We ran r²SCAN on La4Co2Rh in I-42d and found that its permittivity at 633 nm (ε1) is -6.4 and its permittivity at 633 nm (ε2) is 29.
When Sc3PdPt2Ga3 in P-62m is calculated with r²SCAN, the permittivity at 633 nm (ε1) is 8.2 and the permittivity at 633 nm (ε2) is 24.
When PdPt2Bi in Imma is calculated with r²SCAN, the permittivity at 633 nm (ε1) is -0.78 and the permittivity at 633 nm (ε2) is 32.
We ran r²SCAN on Ca2Ir3ZnAl4 in P-4m2 and found that its permittivity at 633 nm (ε1) is -11 and its permittivity at 633 nm (ε2) is 16.
We ran r2SCAN+rVV10 on InSn2Bi in Fm-3m and found that its permittivity at 633 nm (ε1) is -26 and its permittivity at 633 nm (ε2) is 27.
We ran r²SCAN on ScW2 in Fd-3m and found that its permittivity at 633 nm (ε1) is 6.8 and its permittivity at 633 nm (ε2) is 30.
We ran r²SCAN on CaRhAl11 in C2/m and found that its permittivity at 633 nm (ε1) is -20 and its permittivity at 633 nm (ε2) is 31.
We ran r²SCAN on La2Ir4GaP3 in P-4m2 and found that its permittivity at 633 nm (ε1) is 3.7 and its permittivity at 633 nm (ε2) is 16.
We ran r²SCAN on La7Sn3C2 in Cmmm and found that its permittivity at 633 nm (ε1) is 5.1 and its permittivity at 633 nm (ε2) is 19.
When Pd15AuBi4 in P4/mmm is calculated with r²SCAN, the permittivity at 633 nm (ε1) is -9.3 and the permittivity at 633 nm (ε2) is 36.
When Pt5Cu3 in P1 is calculated with r²SCAN, the permittivity at 633 nm (ε1) is -17 and the permittivity at 633 nm (ε2) is 24.
When Pd15Zn4Sb in P4/mmm is calculated with r²SCAN, the permittivity at 633 nm (ε1) is -7.2 and the permittivity at 633 nm (ε2) is 22.